First-principles data

At the DFT-HSE06 level, an added Cl atom (bonded to 3 Al at 2.26 to 2.44 Å; 5.2 Å into the amorphous Al2O3 from the interface) at an O vacancy with added Cl (charge +1; 5.2 Å into the amorphous Al2O3 from the interface) in a stack of amorphous Al2O3 on amorphous InGaZnO4 (remark: one small model of the interface) shows a ground-state Cl partial charge from intrinsic atomic orbitals of -0.07 e.